Calculated properties

compound	case	theory	remark	ionization energy [eV]
BSe	2D sheet, bilayer, one layer rotated by 180°, Se at the hollow site	rVV10	-	5.51
Bi<sub>2</sub>Pb<sub>2</sub>S<sub>5</sub>	2D sheet, 2L, θ = 0°, S aligned over a deeper S atom	TASK	-	6.35
Sc<sub>2</sub>Se<sub>3</sub>	2D sheet, bilayer, 0° twist, Se atop Sc	HSE06+D3	-	6.97
CrSCl	2D sheet, bilayer, one layer rotated by 180°, Cl directly above Cl	HSE06	doubtful	7.87
Ga<sub>2</sub>Mg<sub>2</sub>S<sub>5</sub>	2D sheet, bilayer, one layer rotated by 180°, S directly above S	rVV10	-	5.69
CdBr<sub>2</sub>	2D sheet, 2L, θ = 0°, Br aligned over a deeper Br atom	LDA	-	7.24
Sb2S2Te	sheet	r2SCAN+D3(BJ)	-	6.03
GaTeSiAs	2D sheet, bilayer, 0° twist, Te atop Si	HSE12	doubtful	5.97
TlCaSCl	2D sheet, bilayer, 0° twist, Tl atop S	HSE12s	doubtful	7.57
WSTe	sheet, two layers, parallel, S over W	LDA	doubtful	3.39
SnAt2	sheet	r2SCAN	-	5.55
GeP	2D sheet, 2L, θ = 0°, P aligned over a deeper P atom	HLE17	-	6.63